DFT results

Calculations on an In atom (neighbours O at 2.17, 2.18, 2.20 and 2.30 Å; nearest metal Zn at 3.07 Å; 5.39 Å from the defect) with the most spin in its sphere at an O vacancy (charge +1; the missing O was bonded to 1 In, 1 Ga and 2 Zn; nearest metals Ga at 2.0 Å, In at 2.1 Å, Zn at 2.7 Å, Zn at 2.8 Å and In at 3.3 Å) in low-density amorphous InGaZnO4 (4.75 g/cm³) with HSE06 on r2SCAN geometries (remark: not checked against measurements; a learned potential made the glass; this method's Ga and In couplings were 30 to 70% too small in two measured radicals; the isotropic part lacks core polarization; this form is never the stable one in HSE06) yield a ¹¹⁵In isotropic hyperfine coupling constant of 3921 MHz, a principal value of A(¹¹⁵In) with the smallest magnitude of 3862 MHz, a ¹¹⁵In A-tensor principal value (middle by absolute value) of 3865 MHz and a principal hyperfine parameter A_ii of ¹¹⁵In (largest in magnitude) of 4037 MHz.